When Zr on La's site next to a vacancy of O in hexagonal La2O3 (P-3m1) (charge 0, spin 1/2, on the O site with 4 La at a mean 2.39 Å, about Cs symmetry, nucleus: La with 7 O at 2.37 to 2.88 Å, 3.62 Å from the atom with the most spin, mean of 2 alike) is calculated with DFT-HSE06 (remark: hardly checked against measurements for such a metal; this charge is never the stable one; the orbital term is left out, and may be large; the isotropic part lacks core polarization), the A_iso(¹³⁹La) is -14.1 MHz and the b(¹³⁹La) (A∥ = a_iso + 2b) is 2.36 MHz.